r2SCAN predicts that a neutral Bi vacancy in Ti6PdBi (space group Pm-3) (32-atom cell) has a mean outward NN displacement Δr around the defect of -0.046 Å and a maximum atomic displacement in the host lattice of 0.046 Å.
HSE06 gives the Zr3Ni4Si2(10-10) surface (space group P-62m, no. 189) (5.4 Å slab) a mean density of states in a window of roughly ±0.2 eV centred on E_F of 0.541 states/eV per atom.
PET-OMat-S (machine-learned potential) predicts that a neutral Pt vacancy in Pt3In (space group P63/mmc) (24-atom cell, In-rich) has an E_form of 0.4 eV.
r2SCAN gives the point defect H_i (q = 0) in Ba4MnTaO8 (space group Cmmm, no. 65) (28-atom supercell, referenced to the pure elements) an E_form of 0.4 eV.
r2SCAN+D3(BJ)-ATM gives Re substituting for Cu in Au3Cu (space group Pm-3m) (1 in 8) a mean density of states in a window of roughly ±0.4 eV centred on E_F of 0.433 states/eV per atom.
HSE06 gives the Hf5Ru4Ni(110) surface (space group P4/mmm, no. 123) (4.5 Å slab) a calculated electronic band gap of 0.0 eV.
AM05 predicts that the (001) surface of CaLa4N4 (space group I4/m) (5.3 Å film) has a mean density of states in a window of roughly ±0.2 eV centred on E_F of 0.455 states/eV per atom.
r2SCAN+D3(BJ) gives a 2D slab of CaThI6 (space group C2/m, no. 12) (2L) a cleaving energy of 0.2 J/m².
PBEsol gives Nb5VW4 (space group P4/mmm, no. 123) a V/N of 16 A^3/atom.
PBEsol gives the (100) surface plane of CuInTe2 (copper indium ditelluride) (space group Pmn21, no. 31) (8.8 Å slab) a γ_surf of 0.3 J/m².
HSEsol predicts that Co8Mn3AlGa4 (space group Pm-3m, no. 221) has a mean density of states in a window of roughly ±0.4 eV centred on E_F of 0.506 states/eV per atom, a spin polarisation near the Fermi level of -50.41 % and a largest single-site spin moment (m_max) of 3.620 Bohr magnetons.
WC gives the Mn2Fe2Co(010) surface (space group Fmmm, no. 69) (7.9 Å slab) a mean density of states in a window of roughly ±0.2 eV centred on E_F of 1.562 states/eV per atom, a spin polarisation near the Fermi level of 14.02 % and a largest single-site spin moment (m_max) of 2.873 Bohr magnetons.
r2SCAN predicts that the V2Rh3(110) surface (space group Immm, no. 71) (8.6 Å slab) has an average nearest-neighbor distance ⟨d_NN⟩ of 2.471 Å, a separation of the film's two opposite outermost atomic planes of 6.467 Å and a separation of the closest pair of atoms of 2.451 Å.
MS-B86bl gives the (100) surface of Cd3Zn2Se2Te3 (space group Imm2) (8.7 Å film) an ionization energy of 5.2 eV.
r2SCAN gives the point defect Ba_i (q = 0) in BaSrCaFeO6 (space group F-43m, no. 216) (supercell size: 30 atoms) a mean density of states in a window of roughly ±0.4 eV centred on E_F of 0.200 states/eV per atom, a spin polarisation near the Fermi level of -73.79 %, a net spin magnetic moment per cell of 10 Bohr magnetons and a largest single-site spin moment (m_max) of 2.382 Bohr magnetons.
HSE03 predicts that Ti substituting for Zr (next to 4 Au, 4 In and 4 Zr) in Zr3Au2In (space group P4/mmm) (1 in 12) has a mean density of states in a window of roughly ±0.4 eV centred on E_F of 0.799 states/eV per atom.
r2SCAN gives the Ru4RhPt3(110) surface (space group P4mm, no. 99) (9.5 Å slab) a γ_surf of 2.7 J/m².
HSEsol predicts that InGaSe3 (space group Cmc21) has a calculated direct band gap of 1.831 eV and a reciprocal of the direction-averaged inverse hole effective mass of 0.582 m_e.
HSE06 predicts that the point defect Si_i (q = 0) in LaSi2TaO8 (space group I-4, no. 82) (supercell size: 24 atoms) (remark: doubtful) has a calculated max. energy gap near E_F of 2.051 eV.
r2SCAN+D3(BJ) predicts that the point defect Y_Ca in brownmillerite C2A (1/8 substitution) has a ΔE_sub of 0.8 eV.
HSE12 predicts that a (110) film of Fe4IrAl5 (about 8 Å thick, with In for the outermost Al) has a mean density of states in a window of roughly ±0.2 eV centred on E_F of 0.183 states/eV per atom, a spin polarisation near the Fermi level of 36.08 % and a largest single-site spin moment (m_max) of 3.081 Bohr magnetons.
HSE06 gives the Hf2Ti2BiSb(100) surface (space group I4mm, no. 107) (7.9 Å slab) a calculated electronic band gap of 0.0 eV.
r2SCAN gives BaCaRu3O10 (space group Cm, no. 8) (remark: doubtful) a mean density of states in a window of roughly ±0.4 eV centred on E_F of 0.297 states/eV per atom, a spin polarisation near the Fermi level of 16.63 % and a largest single-site spin moment (m_max) of 1.087 Bohr magnetons.
WC gives the point defect v_Rb (q = 0) (site 3 of 3) in Rb3BiF6 (space group R3, no. 146) (30-atom supercell, referenced to the pure elements) (remark: doubtful: it includes the strain energy of another functional's geometry) an E_form of 5.3 eV.